At the r2SCAN meta-GGA level, PdBe4Zn intermetallic in R3m, No. 160 shows a mean atomic volume of 10.1 A^3/atom.